* bare Cu(111) surface, surface Cu atom (bonded to 9 Cu, and to O of the adsorbate; 0.1 Å above the adsorbate-free surface's top heavy atom; one of 2 alike) beside intact adsorbed Al(OMe)3, surface coverage 1.14 nm⁻²: r2SCAN on r2SCAN+rVV10 geometries ground-state Bader charge of Cu 0.16 e, Bader charge on core-ionised Cu, counting the hole's positive charge 0.67 e, full span of initial-state Cu 2p3/2 XPS shifts within the set of like atoms (highest − lowest) 0.05 eV
* bare Cu2O(111), surface Cu atom (bonded to 2 O; 0.9 Å below the adsorbate-free surface's top heavy atom; one of 2 alike) beside reacted trisilylamine (split into H8NSi3 (on Cu and O) and H (on Cu)), coverage 0.81 per nm²: r2SCAN on r2SCAN+rVV10 geometries (remark: another termination may be more stable; the surface is metastable, as it has a lower form; other products may be lower) ground-state Bader charge of Cu 0.51 e, Bader charge on core-ionised Cu, counting the hole's positive charge 1.06 e, full span of initial-state Cu 2p3/2 XPS shifts within the set of like atoms (highest − lowest) 0.16 eV